{"formula": "amorphous indium gallium zinc oxide with an atomic ratio of In:Ga:Zn = 1:1:4", "case": "O atom (neighbours Ga at 1.90 Å (which has 4 O), Zn at 1.94 Å (4 O), Zn at 1.98 Å (3 O), Zn at 2.05 Å (3 O); 3.17 Å from the defect) at an O vacancy (charge 0; the missing O was bonded to 4 Zn; nearest metals Zn at 1.5 Å, Zn at 1.8 Å, Zn at 1.9 Å, Zn at 3.2 Å and Zn at 3.3 Å), 1 eV broadening, energy scale calibrated to ZnO's measured peak", "xc": "LAK with a full core hole on r2SCAN geometries", "remark": "such values missed their lab check; a learned potential made the glass", "onset of the O K-edge absorption (where the cross-section reaches 0.25 Mb) [eV]": 532.48, "centroid of the O K-edge absorption (over 528 to 548 eV) [eV]": 538.71, "peak energy of the O K-edge absorption (1st of 4 peaks) [eV]": 534.1, "peak energy of the O K-edge absorption (2nd of 4 peaks) [eV]": 536.7, "peak energy of the O K-edge absorption (3rd of 4 peaks) [eV]": 538.6, "peak energy of the O K-edge absorption (4th of 4 peaks) [eV]": 545.0}
{"formula": "gaseous ZrF3(OMe2)", "case": "name: (dimethyl ether)trifluorozirconium", "xc": "ωB97M-V//ωB97X-D3(BJ)", "remark": "not checked against measurements", "adiabatic electron affinity [eV]": 0.46}
{"formula": "OH-terminated α-cristobalite SiO2(101) bearing 4.9 single Si–OH groups per square nanometer", "case": "surface O atom (bonded to Si, and to Zr of the adsorbate; 0.4 Å below the adsorbate-free surface's top heavy atom) beside the adsorbed product of the step Zr-O-H* + Hf(NMe2)4 → Zr-O-Hf(NMe2)3* + HNMe2 (earlier: ZrCl4 binds at O-H and loses Cl as HCl, then H2O replaces the grafted group's Cl with OH, releasing HCl (three times)), coverage 0.61 per nm²", "xc": "r2SCAN+rVV10", "remark": "the product may have lower forms", "bond length O-Si [Å]": 1.61, "bond length O-Zr (to the adsorbate) [Å]": 1.97}
{"formula": "reaction Ru(cymene)(tmm)(g) + 38 O3(g) → Ru(s) + 14 CO2(g) + 38 O2(g) + 10 H2O(g)", "case": "cymene: p-cymene, tmm: trimethylenemethane", "xc": "optB88-vdW//rev-vdW-DF2", "remark": "this method missed its lab check, putting depositions too far uphill", "electronic reaction energy [eV]": -130.56, "reaction free energy with each gas at 1 bar (200 °C) [eV]": -145.88, "reaction free energy with each gas at 1 bar (300 °C) [eV]": -149.21, "reaction free energy with each gas at 1 bar (400 °C) [eV]": -152.45}